Computed values

Crystal	Symmetry	experiment	Functional	Heat of formation [eV atom⁻¹]
niobium(IV) bromide (NbBr4)	C2/m	-	optB86b-vdW	-0.92
NaZnN	I4/mmm	-	r2SCAN	-0.13
CrWF6	Fm-3m	-	r2SCAN	-2.63
Zr5Pb3Se	P63/mcm	-	r2SCAN	-0.68
KBaTiOsO6	P4/nmm	-	r²SCAN+U	-2.48
Eu2BeGe3	P6/mmm	-	r2SCAN	-0.62
LaCo4Ni5Zn4	I4/mcm	-	r2SCAN	-0.15
Cs2CoPdF6	I4/mmm	-	r²SCAN+rVV10	-2.39
mercury(II) telluride (HgTe)	C2/c	HgTe (F-43m): formation enthalpy = -0.176 eV/atom (298 K)	r2SCAN	-0.14
CeIrAl	Pnma	-	r2SCAN	-0.93
Li2ZnGe	F-43m	-	r2SCAN	-0.36
Ba4HfTi3O12	Cm	-	r²SCANh	-3.49